According to r²SCAN+rVV10, the (100) CdBe2Te3 surface (space group Cc) has a surface energy of 0.46 J/m². According to r²SCAN, Ti3MoN4 (space group P63/mmc) has an energy of formation of -1.51 eV per atom. At the r²SCAN level, LaY2Ta3O12 (space group C2/c) shows an electronic permittivity of 4.30, a lowest optical vibration at Γ of 48 cm⁻¹, a highest vibration at Γ, with the longitudinal shift of 832 cm⁻¹, a lowest polar vibration of 53 cm⁻¹ and a static birefringence of 2.26. According to HSE06+D3, (OF2)(CF4) (space group Imm2) has a theoretical least direct gap of 6.58 eV, a density of 1.58 g/cm³ and an energy above competing phases of 36 meV/atom. According to r²SCAN, BeSi3H6 (space group P-1) has a density of 1.05 g/cm³, an energy above competing phases of 43 meV/atom and a cohesive energy of 3.17 eV/atom. According to Boltzmann equation in r²SCAN, X2-Lu2SiO5 (space group C2/c) has a share of the lattice thermal conductivity that is tunnelling between modes at 300 K by the Boltzmann equation in r2SCAN of 10.96 %, a ratio of the best direction's lattice thermal conductivity to the worst's at 300 K by the Boltzmann equation in r2SCAN of 1.16, a lattice thermal conductivity in r2SCAN at 300 K in the worst direction of 3.20 W/(m K), a mean width of the phonons, as a share of their frequency, at 300 K by the Boltzmann equation in r2SCAN of 1.83 % and a mean lattice thermal conductivity at 300 K by the Boltzmann equation in r2SCAN of 3.53 W/(m K). When it is measured, the thermal conductivity is 5.3 W/(m K) (monoclinic C, single crystal). According to HSE, SiTe2 (space group P2_1/c) has a theoretical least direct gap of 1.60 eV. According to r²SCAN+rVV10, downeyite (SeO2) has a lattice thermal conductivity along a at 300 K by the Boltzmann equation in r2SCAN of 1.45 W/(m K), a lattice thermal conductivity along b at 300 K by the Boltzmann equation in r2SCAN of 1.45 W/(m K), a lattice thermal conductivity along c at 300 K by the Boltzmann equation in r2SCAN of 4.18 W/(m K), a free path beyond which half of the heat is carried at 300 K by the Boltzmann equation in r2SCAN of 5.9 nm, a mean lattice thermal conductivity with one isotope of each element at 300 K by the Boltzmann equation in r2SCAN of 2.39 W/(m K) and a share of the heat-carrying phonons' scattering that is by four-phonon collisions at 300 K by the Boltzmann equation in r2SCAN of 20.2 %. At the r²SCAN level, ThOs4As9P3 (space group R3) shows a bulk modulus of 154 GPa. According to r²SCAN, Cs4CaMg2Br4Cl6 (space group Cmce) has a density of 3.31 g/cm³, an energy above competing phases of 37 meV/atom and a cohesive energy of 3.47 eV/atom. At the r²SCAN+U level, NiHfO3 (space group R-3) shows a lowest optical vibration at Γ of 128 cm⁻¹. According to Boltzmann equation in PET-OMat, on a structure that the potential relaxed and DFT didn't, Tl2Pb2VO5 (space group P2_1/m) (temperature: 300) has a mean lattice thermal conductivity at 300 K by the Boltzmann equation in a learned potential of 0.68 W/(m K), a lattice thermal conductivity in its best direction at 300 K by the Boltzmann equation in a learned potential of 1.17 W/(m K), a lattice thermal conductivity in its worst direction at 300 K by the Boltzmann equation in a learned potential of 0.38 W/(m K), a ratio of the best direction's lattice thermal conductivity to the worst's at 300 K by the Boltzmann equation in a learned potential of 3.07, a mean lattice thermal conductivity with one isotope of each element at 300 K by the Boltzmann equation in a learned potential of 0.68 W/(m K) and a mean width of the phonons, as a share of their frequency, at 300 K by the Boltzmann equation in a learned potential of 7.19 %.